Simulation summary

HSE06 on r2SCAN geometries gives an In atom (neighbours O at 2.07, 2.09, 2.28, 2.37 and 2.37 Å; nearest metal Zn at 3.14 Å; 2.11 Å from the defect) with the most spin in its sphere at an O vacancy (charge +1; the missing O was bonded to 2 In and 1 Zn; nearest metals In at 2.1 Å, In at 2.1 Å, Zn at 2.7 Å, Zn at 3.6 Å and Zn at 3.7 Å) in amorphous InGaZnO4 of low density (5.53 g/cm³) (remark: not checked against measurements; a learned potential made the glass; it may ionize in a larger cell; this method's Ga and In couplings were 30 to 70% too small in two measured radicals; the isotropic part lacks core polarization; this form is never the stable one in HSE06) a ¹¹⁵In isotropic hyperfine coupling constant of 2667 MHz, a smallest-magnitude eigenvalue of the In-115 hyperfine matrix of 2613 MHz, a principal hyperfine parameter Aii of ¹¹⁵In (second largest in magnitude) of 2617 MHz and a ¹¹⁵In hyperfine coupling tensor principal component (largest in magnitude) of 2770 MHz.
r2SCAN-D4//PBE0-D3(BJ) predicts that the gas-phase reaction Pt(CO)3(PEt3) → Pt(CO)3 + PEt3 (remark: not checked against measurements) has an enthalpy of bond dissociation at 298 K of 132.2 kJ/mol.
r2SCAN gives Pca2₁ Hf0.5Zr0.5O2 with Ga on 12.5% and Nb on 12.5% of the cation sites (zero stress, one Hf12Zr12Ga4Nb4O64 special quasirandom structure (SQS)) (remark: the polar phase is strongly distorted) a mean strain-clamped static permittivity, electronic plus ionic of 35.5, a static dielectric tensor component ε11 at fixed strain, with 1 along the long axis a of 19.1, an ε22(0), electronic plus ionic, at fixed strain of 37.5 and a static dielectric constant parallel to the polarization axis c at constant strain of 49.9.
DD-PBE0 on HSE06 geometries gives a pair made of B at the Si position and Mg at the Si position in alpha-quartz silicon dioxide (charge 0, spin 1/2, about C1 symmetry, nucleus: Si with 4 O at 1.56 to 1.64 Å, 4.0 Å from the atom with the most spin) (remark: the isotropic part lacks core polarization) an A_iso(²⁹Si) of -0.12 MHz and an anisotropic ²⁹Si hyperfine constant b (A∥ = a + 2b) of -0.24 MHz.
r2SCAN+rVV10 predicts that a cluster of 5 rhodium atoms on a bare (10-10)-oriented wurtzite ZnO substrate (lowest-energy structure found, unreacted with the surface) (remark: this method missed its lab check; rests on an intact structure that is metastable against reacting with the surface) has a fragmentation energy into adsorbed clusters of 3 and 2 atoms of 2.10 eV.
HSE06 on r2SCAN geometries gives a Ga atom (bonded to 4 O at 1.85 to 1.90 Å) in amorphous indium gallium zinc oxide with an atomic ratio of In:Ga:Zn = 2:2:1 (melt-quench model no. 3, without defects) (remark: such values missed their lab check; a learned potential made the glass; the sign means little, as η is near 1) a C_Q(⁷¹Ga) of 14.3 MHz.
ωB97M-V//ωB97X-D3(BJ) predicts that the gas-phase dissociation MoCp⁺ → Mo + Cp⁺ (remark: not checked against measurements) has a 0 K dissociation energy of 4.94 eV.
r2SCAN gives an In atom (neighbours O at 2.08, 2.09, 2.16, 2.18 and 2.25 Å; nearest metal Ga at 3.18 Å; 4.52 Å from the defect) at an O vacancy (charge +1; the missing O was bonded to 1 In, 2 Ga and 1 Zn; nearest metals Ga at 1.8 Å, In at 1.9 Å, Ga at 2.5 Å, Zn at 2.6 Å and Ga at 3.8 Å) in amorphous indium gallium zinc oxide with an atomic ratio of In:Ga:Zn = 1:2:1 (remark: a learned potential made the glass; this form is never the stable one in HSE06) a s contribution to the local spin moment in the PAW sphere of 0.003 electrons, an α minus β p-electron population in the atom's PAW sphere of 0.001 electrons and a nd↑ − nd↓ in the atom's PAW sphere of 0.000 electrons.
HSE06 predicts that C interstitial near SiO2 on polar-face 4H-SiC (depth 4.5 Å in a-SiO2 from interface 2 with the C face (000-1) of 4H-SiC, bonding 1O+1Si (charge +2) and 1O+2Si (charge -2)) (remark: one site in one model; shallow levels aren't counted; includes a wider rearrangement of the stack) has a favoured charge state with the Fermi energy at the 4H-SiC VBM of 1 e and a stable defect charge in the n-type limit (EF = E_CBM) of 4H-SiC of -1 e.
r2SCAN predicts that a pair made of O at the As position and a H interstitial defect in zinc-blende aluminium arsenide (charge 0, Cs symmetry, local vibrational mode: the 3rd highest of 10 found about its light atoms, a bend or wag of H across its bonds to Al and Al) (remark: further local modes may be missing) has an isotopic shift in harmonic frequency when the defect's ¹⁶O is replaced by ¹⁸O of -2.5 1/cm.
HSE06 predicts that O at the N position in wurtzite aluminium nitride [P63mc, #186] (minimum-energy configuration at every charge state) (remark: not checked against measurements) has a relaxation volume at charge +1, Fermi level at the top of the valence band of -0.8 Å³, a relaxation volume (charge state +1, electron reservoir at the CBM) of 6.2 Å³, a gradient of formation energy against tensile biaxial strain, (001) plane, charge +1, p-type limit (EF at VBM) of 111 meV/% and a formation energy strain slope, uniaxial tension ∥ [100], q = +1, EF − E_VBM = 0 of 39 meV/%.
LC-ωPBE-D3(BJ)/SMD//B3LYP-D4 with no outer waters predicts that the aqueous complexation of [SiF2(OH)2] by HF to produce [SiF3(OH)(H2O)] (remark: not checked against measurements, and ωB97M-V/SMD's mean absolute error on binding constants is 8.1 log units) has a decimal logarithm of the equilibrium constant K at 25 °C of 0.5.
r2SCAN+SOC + Boltzmann transport with a constant mean free path predicts that Ni4YAs2 [P42/mnm, #136] (r2SCAN lattice parameters and atomic positions) (remark: not checked against measurements) has a three-axis average of the transverse orbital MR at a field-mean free path product of 100 T nm of 3.8 %, a three-axis average of the transverse orbital MR at a field-mean free path product of 1000 T nm of 68 %, a longitudinal orbital magnetoresistance Δρ/ρ at Bℓ = 100 T nm, averaged over three axes of 1.4 % and a longitudinal orbital magnetoresistance Δρ/ρ at Bℓ = 1000 T nm, averaged over three axes of 20 %.
transition-state theory on optB88-vdW//r2SCAN+rVV10 gives the reaction [C2H3O2]* + Ti(NMe2)4 → NMe2* + [C2H3O2]Ti(NMe2)3 (Ti(NMe2)4 = tetrakis(dimethylamido)titanium) at a full inhibitor layer of acetic acid (bound by AcOH + NH2* → C2H3O2* + NH3; 4.3 per nm²), less one molecule per cell, on a-Si3N4 with an areal density of 4.3 per nm² for NH2 and 4.3 per nm² for NH (supercell area 1.16 nm², p_gas = 10 Pa) (remark: not checked against measurements; its edge-sharing tetrahedra may be unusually reactive; one patch of a glass that a learned potential made; the slab has a lower form; with estimated vibrations) a common logarithm of the net per-site reaction rate in s⁻¹ at 150 °C, competition from other reactions ignored of -25.3, a common logarithm of the net per-site reaction rate in s⁻¹ at 250 °C, competition from other reactions ignored of -21.2 and a common logarithm of the net per-site reaction rate in s⁻¹ at 350 °C, competition from other reactions ignored of -18.4.
a collision-limit estimate on PBE0-D3(BJ) with Lindemann falloff predicts that the gas-phase reaction Al(iPr-amd)(CH3)2 → Al(CH3)2 + iPr-amd (iPr-amd: N,N'-diisopropylacetamidinate) (remark: not checked against measurements) has a log10 of the upper-bound rate coefficient in s⁻¹ (300 °C, 100 Pa N2 buffer gas) of -24.4.
HSE06 (partly with r2SCAN force constants) + T-matrix and Boltzmann transport gives Na at the In position in c-indium sesquioxide (In position of site symmetry C2, charge state 0, defect density 1E20/cm³) (remark: the same calculation in r2SCAN missed its lab check) a thermal conductivity (lattice part, 200 K) of 16.4 W/mK, a thermal conductivity (lattice part, 400 K) of 8.11 W/mK and a thermal conductivity (lattice part, 600 K) of 5.68 W/mK.
r2SCAN-D4//ωB97X-D3(BJ) predicts that the gas-phase dissociative ionization e⁻ + YCl3(SMe2) → YCl2(SMe2) + Cl⁺ + 2 e⁻ (remark: not checked against measurements) has a thermodynamic threshold energy at 0 K of 18.73 eV.
PBE0-D3(BJ)//ωB97X-D3(BJ) gives the gas-phase dissociative ionization e⁻ + CH2Br2 → CH2Br⁺ + Br + 2 e⁻ a thermodynamic threshold energy at 0 K of 11.43 eV.
r2SCAN predicts that single-layer NbOI2 with the NbOI2 structure (with +2% biaxial strain applied, after relaxing an initially polar structure) (remark: not checked against measurements) has a valence-band maximum (VBM) vs. vacuum above the slab of -5.503 eV and an energy of the conduction band bottom with the top-side vacuum level set to zero of -4.208 eV.
LDA gives zinc blende Al0.83Sc0.17N with Ga on 16.7% of the cation sites (stress-free, one quasi-random Al32Sc8Ga8N48 cell) a lattice parameter a of 4.438 angstrom.
ωB97M-V//r2SCAN+rVV10 gives the etch step (*Ge)(*GeH)(*Si)SiF + HF(g) + H2O(g) → (*Ge)(*Si)SiF2 + *GeH2 + H2O(g) (HF breaking the Si-Ge dimer bond, with H2O as the proton's relay) on H-terminated Si0.5Ge0.5(100)-(2×1) surface with one H per dimer atom (initial bond lengths at one Si site: Si–F 1.61 Å, Si–Si 2.36 Å, Si–Ge 2.39 and 2.45 Å, cell area 1.22 nm²) (remark: not checked against measurements; one random arrangement of the alloy) a total adsorption energy of both molecules before reaction, negative if bound of -0.85 eV, a reaction energy from the separated reactants to the separated products of -1.57 eV, an E(adsorbed products) − E(separated reactants) of -1.78 eV and a product desorption energy of 0.22 eV.
rev-vdW-DF2 gives the reaction 3 Mo(CO)6(g) + SiH3CH3(g) → Mo3Si(s) + 18 CO(g) + H2(g) + CH4(g) (remark: this method missed its lab check, putting depositions too far uphill) an electronic energy of reaction of 13.55 eV, a Gibbs reaction energy at 200 °C, all gases at 1 bar each of 1.87 eV, a Gibbs reaction energy at 300 °C, all gases at 1 bar each of -0.36 eV and a Gibbs reaction energy at 400 °C, all gases at 1 bar each of -2.55 eV.
harmonic transition-state theory on optB88-vdW//rev-vdW-DF2 gives (CH3)3CN ligand loss from Mo((CH3)3CN)(NH2)* to give Mo(NH2)* and (CH3)3CN* on the Mo/N-terminated β-Mo2N(001) surface (remark: the same calculation in rev-vdW-DF2 missed its lab check on barriers) a log10 of the reverse rate constant in s⁻¹ at 300 °C, per site at unit coverages of 8.4.
r2SCAN+rVV10 predicts that Fe_6/ML-WSe2 (ML = monolayer) (without surface reaction) (remark: this method missed its lab check; a much lower form may have been missed) has an energy of the heaped or upright form less the flat-lying form of -1.87 eV.